Computed values

r²SCAN run on trigonal K₂RhO₂F in P-3m1, no. 164 finished: calculated smallest direct gap = 2.118 eV
HSE12s run on tetragonal TaRh in P4/nmm, no. 129 finished: calculated E_g = 0.00 eV; vs lab value: TaRh (phase not stated): band gap = 0 eV (a metal, no gap)
EAM (force field) run on tetragonal Ag₅Cu₃ in P4/mmm, no. 123, -1.5% [110] uniaxial strain (remark: without LO-TO splitting) finished: highest phonon wavenumber at q = 0 (without LO–TO splitting) = 236 cm^-1
GGA-PBEsol run on monoclinic Ag₃Co₃SeS₅ in Cm, no. 8 finished: bulk modulus = 104 GPa
r²SCAN run on triclinic BeCu₂SnSe₃S in P1, no. 1 finished: volume = 20.7 Å³/atom
LDA run on monoclinic Sn₅GeSi₃C in Cm, no. 8, -1.5% biaxial strain parallel to (001) finished: density of states within about 0.2 eV of the Fermi energy = 0.047 states/eV per atom, E_strain = 4.477 meV per atom, avg. in-plane stress (+ = tension) = -2.046 GPa
r²SCAN run on rhombohedral NaFe₂IO₆ in R3, no. 146 (remark: without LO-TO splitting) finished: highest phonon wavenumber at q = 0 (without LO–TO splitting) = 676 cm^-1
GGA-PBEsol run on Ti8Mo2NiPt in I4/mmm, +0.75% biaxial strain in the (100) plane finished: length of lattice vector c = 18.96 Å, crystallographic density D_x = 7.462 g/cm^3, mean nearest-neighbour (NN) spacing = 2.658 Å, minimum distance from Ti to its nearest neighbors = 2.654 Å, d_max from Ti to its first coordination shell = 3.239 Å, out-of-plane strain normal to (100) = -0.850 %